Computed values

## TaNbFe2Co2Ga2 [P-4m2]
WC results
net magnetic moment: 0.3 μB per atom

## TiAu, (100)-oriented slab, about 14 Å thick
HSE12s results
net magnetic moment: 0.7 μB per atom

## orthorhombic MnW3Fe2B4 [Amm2]
PBEsol+SOC results
net magnetic moment: 0.5 μB per atom

## trigonal BaIrSbO6 [P312], (11-20) surface, 5.3 Å film
BLYP results
net magnetic moment: 0.0 μB per atom

## MgCo3Al2, (110)-oriented slab, about 8 Å thick
r²SCAN results
remark: doubtful: the cells may be in different spin or electronic states, so their differences needn't come from the stated change
net magnetic moment: 0.4 μB per atom

## monoclinic V2Pt3Se5Te5 [Cm], 2D sheet, 1 layer
HSE06+D3(BJ) results
net magnetic moment: 0.2 μB per atom

## monoclinic CuC4N2H4Cl2 [C2/m], 2D sheet, 1 layer
HISS results
net magnetic moment: 0.1 μB per atom

## rhombohedral IrCo4Ni2 [R3m], (11-20) surface, 6.3 Å film
PBEsol results
net magnetic moment: 1.2 μB per atom

## GdPd2In [Fm-3m], (110) surface, 9.5 Å film
HSE06 results
net magnetic moment: 1.8 μB per atom

## IrNi4, (100)-oriented slab, about 8 Å thick ({310} on the underlying cubic axes), with Fe for the outermost Ni
vdW-DF-cx results
net magnetic moment: 0.9 μB per atom

## ZrTi2Fe3 [P4/mmm], (110) surface, 8.4 Å film
PBEsol results
net magnetic moment: 0.2 μB per atom

## tetragonal SrLaNiO4 [I4mm], (100) surface, 5.7 Å film
PBEsol results
net magnetic moment: 0.1 μB per atom

## orthorhombic FeCoPt [Imm2], (100) surface, 3.9 Å film
r²SCAN results
net magnetic moment: 1.9 μB per atom

## tetragonal chromium phosphide (CrP) [I41md], (100) surface, 7.5 Å film
LDA results
net magnetic moment: 0.4 μB per atom

## RhNi3 [I4/mmm], (100) surface, 5.3 Å film
r²SCAN results
net magnetic moment: 0.9 μB per atom

## IrPt2, (10-10)-oriented slab, about 12 Å thick ({211} on the underlying cubic axes), with Ni for the outermost Pt
r²SCAN results
net magnetic moment: 0.3 μB per atom

## trigonal Fe2Ga2S5 [P-3m1], 2D sheet, 1 layer
LDA results
remark: not the ground state
net magnetic moment: 0.8 μB per atom

## CrAlF6 [R-3], (11-20) surface, 5.0 Å film
r²SCAN results
net magnetic moment: 0.4 μB per atom

## tetragonal CrIr [P4/mmm], (101) surface, 10.7 Å film
PBEsol results
remark: doubtful
net magnetic moment: 0.2 μB per atom

## tetragonal CoNi3 [P4/mmm], (110) surface, 3.5 Å film
optPBE-vdW results
net magnetic moment: 1.0 μB per atom

## hexagonal W2Fe3Si [P63/mmc], (10-10) surface, 12.2 Å film
PBEsol results
net magnetic moment: 0.7 μB per atom

## tetragonal MoCo3Ni4 [I4/mmm], (100) surface, 5.2 Å film
PBEsol results
net magnetic moment: 0.7 μB per atom

## monoclinic Y2NiF8 [C2/m], (110) surface, 11.0 Å film
HSEsol results
net magnetic moment: 0.2 μB per atom

## monoclinic CoPd2Ni5 [C2/m]
MVS results
net magnetic moment: 0.8 μB per atom